First-principles data

At the ωB97X-D3(BJ) level, the gas-phase ligand exchange Ni(acac)2 + SiCl4 → Ni(acac)Cl + SiCl3OC(CH3)(CHC(CH3)(O)) (acac: acetylacetonate) (remark: a ground state's spin is unsure) shows a relative entropy of the step-1-of-2 transition state with respect to the separated reactants at 298 K and 1 bar, triplet pathway of -188.8 J/(mol K) and a ΔZPE‡ (triplet path, step 1 of 2, relative to separated reactants) of 3.9 kJ/mol.

According to ωB97X-D3(BJ), the gas-phase protolysis Pt(CH3)2CpI + HI → Pt(CH3)CpI2 + CH4 has a molar entropy of the transition structure for elementary step 1 of 2 on the singlet PES relative to the separated reactants (298 K, 1 bar) of -150.0 J/(mol K) and a ΔZPE‡ relative to separated reactants (singlet path, step 1 of 2) of 1.1 kJ/mol.

According to ωB97X-D3(BJ), the gas-phase silylation Ir(Me-amd)(CO)2 + Si2H6 → Ir(SiH3)(CO)2 + SiH3N(C(CH3)(NCH3))(CH3) (Me-amd: N,N'-dimethylacetamidinate) has a molar entropy of the transition structure for elementary step 2 of 2 on the singlet PES relative to the separated reactants (298 K, 1 bar) of -188.4 J/(mol K) and a ΔZPE‡ relative to separated reactants (singlet path, step 2 of 2) of 7.2 kJ/mol.

At the ωB97X-D3(BJ) level, the gas-phase ligand-exchange reaction MoO2I2 + TiCl4 → MoO2ClI + TiCl3I shows a molar entropy of the transition structure for elementary step 2 of 2 on the singlet PES relative to the separated reactants (298 K, 1 bar) of -172.6 J/(mol K) and a ΔZPE‡ relative to separated reactants (singlet path, step 2 of 2) of 1.4 kJ/mol.

According to ωB97X-D3(BJ), the gas-phase ligand-exchange reaction Hf(N(CH3)2)4 + BCl3 → Hf(N(CH3)2)3Cl + BCl2N(CH3)2 has a molar entropy of the transition structure for elementary step 2 of 2 on the singlet PES relative to the separated reactants (298 K, 1 bar) of -209.8 J/(mol K) and a ΔZPE‡ relative to separated reactants (singlet path, step 2 of 2) of 13.0 kJ/mol.

According to ωB97X-D3(BJ), the gas-phase ligand-exchange reaction AlH(CH3)2 + TiCl4 → AlH(CH3)Cl + Ti(CH3)Cl3 has a TS entropy at 298 K and 1 bar relative to the separated reactants, singlet path of -162.9 J/(mol K) and a ZPE(TS) − ZPE(reactants), singlet path, reactants at infinite separation of 4.4 kJ/mol.